Simulation summary

r²SCAN gives BaCuAg in P-6m2 a nearest-neighbour bond length d(Cu–Ag) of 2.66 Å and a nearest-neighbour bond length d(Ba–Cu) of 3.47 Å.

r²SCAN predicts that Ba3Mg2In7 in R-3m has a nearest-neighbour bond length d(Mg–In) of 3.01 Å, an In–In nearest-neighbor distance of 3.14 Å, a nearest-neighbour bond length d(Ba–In) of 3.69 Å and a nearest-neighbour bond length d(Ba–Mg) of 3.71 Å.

r2SCAN+rVV10 predicts that NaCdInBr6 in P312 has a nearest-neighbour bond length d(In–Br) of 2.69 Å, a nearest-neighbour bond length d(Cd–Br) of 2.76 Å and a nearest-neighbour bond length d(Na–Br) of 2.96 Å.

r²SCAN gives La2CoCu2 in C2/m a nearest-neighbour bond length d(Co–Cu) of 2.41 Å and a nearest-neighbour bond length d(La–Co) of 2.94 Å.

r²SCAN gives La9In2Sn in P4/mmm a La–La nearest-neighbor distance of 3.56 Å, a nearest-neighbour bond length d(La–Sn) of 3.56 Å and a nearest-neighbour bond length d(La–In) of 3.59 Å.

r2SCAN+rVV10 predicts that C8H11Cl2NPtSe in P-1 has a nearest-neighbour bond length d(N–H) of 1.02 Å, a nearest-neighbour bond length d(H–C) of 1.08 Å, a C–C nearest-neighbor distance of 1.39 Å, a nearest-neighbour bond length d(C–Se) of 1.94 Å, a nearest-neighbour bond length d(N–Pt) of 2.04 Å and a nearest-neighbour bond length d(Pt–Cl) of 2.32 Å.

r²SCAN predicts that LaGa3Ge in Cmcm has a nearest-neighbour bond length d(Ga–Ge) of 2.48 Å, a Ga–Ga nearest-neighbor distance of 2.58 Å and a nearest-neighbour bond length d(La–Ga) of 3.30 Å.

r²SCAN gives NaGd(SO4)2·H2O in P3221 a nearest-neighbour bond length d(H–O) of 0.97 Å, a nearest-neighbour bond length d(S–O) of 1.47 Å, a nearest-neighbour bond length d(Na–O) of 2.39 Å and a nearest-neighbour bond length d(Gd–O) of 2.40 Å.

r2SCAN+U predicts that CsPuF5 in C2/c has a nearest-neighbour bond length d(Pu–F) of 2.10 Å and a nearest-neighbour bond length d(Cs–F) of 2.95 Å.

r²SCAN gives Ag7In2Ga2 in C2/m a nearest-neighbour bond length d(Ag–Ga) of 2.68 Å, an Ag–Ag nearest-neighbor distance of 2.77 Å and a nearest-neighbour bond length d(Ag–In) of 2.90 Å.

r²SCAN gives Gd3AmZr4O14 in R-3m a nearest-neighbour bond length d(Zr–O) of 2.09 Å, a nearest-neighbour bond length d(Gd–O) of 2.28 Å and a nearest-neighbour bond length d(Am–O) of 2.33 Å.

r²SCAN predicts that ordered Ba0.25Sr0.25Ca0.5 in Cmcm has a nearest-neighbour bond length d(Sr–Ca) of 4.10 Å and a nearest-neighbour bond length d(Ba–Ca) of 4.14 Å.